Computed values

DFT-PBEsol run on RhO2 in P4_2/mnm, keeping the IrO2 lattice finished: mean distance to the nearest neighbour = 1.959 Å, mean distance from the Rh site to its 6 nearest neighbours = 1.982 Å
DFT (r2SCAN) run on Cu3VSe4 in I-43m finished: mean distance to the nearest neighbour = 2.458 Å, lattice constant a = 6.605 Å, mean distance from the Cu site to its 4 nearest neighbours = 2.725 Å
DFT-PBEsol run on WTiN in R3m, on the lattice of WMoN finished: mean distance to the nearest neighbour = 2.086 Å, mean distance from the Ti site to its 3 nearest neighbours = 2.070 Å
DFT-PBEsol run on PtO2 in P4_2/mnm, keeping the SnO2 lattice finished: mean distance to the nearest neighbour = 2.063 Å, mean distance from the Pt site to its 6 nearest neighbours = 2.070 Å